DFT results

Mg3Zn [P63/mmc] was studied in r2SCAN meta-GGA, where its ρ(300 K) equals 7.0 μΩ-cm.